Computed values

formula; symmetry; method; density of states within about 0.4 eV of the Fermi energy [states/eV per atom]
YMo2Si2C; P4/mmm; r2SCAN+SOC; 0.492